First-principles data

We ran r²SCAN on CaCuN (P4/mmm) and found that its average volume per atom is 15.3 Å3/atom.
When Rb3Au3Sb2 (R-3m) is calculated with r2SCAN+rVV10, the E_form is -0.51 eV per atom.
When Cu3Sb4S8 (0 0 1) (Pm) is calculated with GGA-PBE, the surface energy is 0.13 J m⁻².
When K4SnSe4 (Pnma) is calculated with r2SCAN+rVV10, the computed band gap is 2.15 eV.
We ran r²SCAN on Cd3Zn (P6_3/mmc) and found that its average volume per atom is 20.3 Å3/atom.
We ran r²SCAN on YNiP (I4_1md) and found that its E_form is -1.33 eV per atom.
When Sm3CF5 (R3m) is calculated with r²SCAN (remark: 4f moments left out), the net magnetization is 0.00 μB/atom.
When H2O on a Si–Si dimer of Si(100) at +1% strain is calculated with PySCF (PBE-D3), the binding energy of the molecularly adsorbed state is 0.659 eV, the hydrogen migration barrier is 0.0833 eV, the dissociative adsorption energy (positive if bound) is 2.64 eV and the exothermicity −ΔE of adsorbate dissociation is 1.98 eV.
When DyPtAs (P63/mmc) is calculated with r²SCAN (remark: 4f moments left out), the net magnetization is 0.00 μB/atom.
We ran r2SCAN+rVV10 on VMo4B2As (I4/mcm) and found that its average volume per atom is 12.4 Å3/atom.
When Fe2PdCuSb2 (P4mm) is calculated with r²SCAN, the theoretical density is 8.80 g/cm^3, the E_compound − E_competing phases is 121 meV atom⁻¹, the cohesive energy is 3.79 eV per atom and the DOS at EF is 0.44 per eV per atom.
When CuAl2-type Mo2B (2 1 1) is calculated with r2SCAN+rVV10, the surface energy is 3.43 J m⁻².